{"formula": "hydroxylated (0001) surface of α-quartz SiO2 (geminal silanols, 9.7 OH/nm²)", "case": "ordered monolayer of the silanetriol C6H7F9O3Si (O-H* + R-Si(OH)3 → O-Si(OH)2R* + H2O, R = 1H,1H,2H,2H-perfluorohexyl), 2.44 molecules per nm², 1 per cell", "xc": "BEEF-vdW on rev-vdW-DF2 geometries", "remark": "this kind of calculation missed its lab check; such changes were mostly too negative; the silanes aren't cross-linked", "work function change upon coating (vacuum level shift, no band bending) [eV]": 1.00}
{"formula": "amorphous In2O3", "case": "O atom (bonded to 4 In; 2.79 Å from the defect) at interstitial H (charge -1; as a hydroxyl; nearest metals In at 2.6 Å, In at 2.7 Å, In at 3.0 Å, In at 3.1 Å and In at 3.2 Å)", "xc": "r2SCAN", "remark": "not checked against measurements; a learned potential made the glass; it may ionize in a larger cell; metals trap two of the electrons, and in HSE06 such forms are almost never as stable as charge +1; includes a lasting rearrangement of the glass; without the cell's charged background, about 0.2 eV higher per unit of positive charge; with the core hole its sign may differ", "initial-state O 1s core-level binding energy shift relative to the O average in the defect-free film [eV]": 0.34, "ΔEB(O 1s, initial state) with respect to the same site in the defect-free cell [eV]": -0.11}